{"formula": "LaYGaZn", "sg": "#216", "case": "on the lattice of LaYGaAl", "xc": "LDA", "mean density of states in a window of roughly ±0.2 eV centred on EF [states/eV per atom]": 0.894, "mean Fermi speed [10⁵ m/s]": 2.607}
{"formula": "Pt5AlGa", "sg": "#123", "xc": "LDA (VWN)", "mean density of states in a window of roughly ±0.2 eV centred on EF [states/eV per atom]": 0.743}
{"formula": "La2PtZnN", "sg": "#123", "xc": "HSE06", "mean density of states in a window of roughly ±0.2 eV centred on EF [states/eV per atom]": 0.386, "G_VRH [GPa]": 47.84, "Hill Young's modulus EH [GPa]": 123.2, "C11 [GPa]": 164.4, "C12 [GPa]": 66.18, "C13 [GPa]": 60.46}
{"formula": "RhCuTe4", "sg": "#10", "case": "-0.8% uniaxial strain along [100]", "xc": "r2SCAN+D3(BJ)", "mean density of states in a window of roughly ±0.2 eV centred on EF [states/eV per atom]": 0.344}